RbLi2InCl6 (space group R-3), (11-20) surface, 9.6 Å film by HSEsol+SOC => calculated lowest direct band-gap energy E_dir 4.679 eV
ordered Mg0.25Hg0.75S0.75Se0.25 (11-20) surface (space group No. 160), 6.3-Å-thick slab by HISS+SOC => calculated lowest direct band-gap energy E_dir 2.362 eV
Mg2CdO3 (010) surface (space group No. 9), 5.0-Å-thick slab by HISS => calculated lowest direct band-gap energy E_dir 4.136 eV
Li2HfBr6 (space group No. 162) by TM => calculated lowest direct band-gap energy E_dir 3.497 eV